First-principles data

formula, symmetry, case, functional, remark, result
elemental silicon-I, -, "complex formed by substitutional platinum and substitutional carbon, charge -1, spin 1/2, about Cs symmetry, nucleus: Si with 3 Si at 2.37 Å and 1 Pt at 2.40 Å, 2.4 Å from the atom with the most spin", HSE06, -, spin-up minus spin-down electron count in the atom's Voronoi cell 0.193 electrons; net s-electron spin within the atom's projector augmented-wave sphere 0.023 electrons; spin-up minus spin-down p occupation in the atom's PAW sphere 0.062 electrons
β-ZrF4 (100) facet, -, "ligand transfer F* + AlH(CH3)2 → H* + AlF(CH3)2, which hands H to a top Zr atom (originally bonded to 6 F), A = 1.54 nm² per surface cell", r2SCAN+rVV10, -, q_TS(Zr) of the reacting atom (Bader) 2.76 e; q_TS(F) of the reacting atom (Bader) -0.85 e; q_TS(Al) of the reacting atom (Bader) 2.40 e; q_TS(H) of the reacting atom (Bader) -0.53 e
hafnium zirconate, #7, "platinum-on-hafnium substitution, overall spin moment 0 μB when the defect charge is 0, 1 μB when it is -1", r2SCAN + one-dimensional multiphonon theory with HSE06 coupling, "from an extrapolated curve; such values missed their lab check badly, and real capture can be far faster", "direct NMP electron capture cross section, 300 K, charge state 0 2.4e-16 cm²"
a-In–Ga–Zn–O with cation ratio In:Ga:Zn = 3:1:1, -, "Zn atom (bonded to 4 O at 1.97 to 2.05 Å), non-defective cell, melt-quench realization 3", HSE06 on r2SCAN geometries, such values missed their lab check; a learned potential made the glass, ⁶⁷Zn C_Q -10.2 MHz